According to HSE06 + SOC, n-type carriers in Ba2SnS3F2 (Pnma) has a highest power factor over relaxation time (300 K) of 4.0 ×10¹⁰ W/(m K² s), a highest power factor over relaxation time (600 K) of 7.8 ×10¹⁰ W/(m K² s) and a highest power factor over relaxation time (900 K) of 9.5 ×10¹⁰ W/(m K² s).
At the HSE06 hybrid DFT level, a zirconium interstitial in Zr2SeS3 (C2/m) shows a transition level above valence band (+1/0) of 1.33 eV and a transition level below conduction band (+1/0) of 0.01 eV.
At the r²SCAN+rVV10 level, monolayer WS2 on Ag(100) shows a change of vacuum level on adding the sheet of 0.116 eV.
At the HSE06 + SOC level, n-type carriers in Li2CeP2 (P-3m1) (remark: The electrons are so heavy that they may hop rather than move in bands, which the calculation assumes) shows a Seebeck coefficient at 600 K (doping 1e+18 per cm³) of -847 μV/K, a Seebeck coefficient at 600 K (doping 1e+19 per cm³) of -648 μV/K, a Seebeck coefficient at 600 K (doping 1e+20 per cm³) of -451 μV/K and a Seebeck coefficient at 600 K (doping 1e+21 per cm³) of -257 μV/K.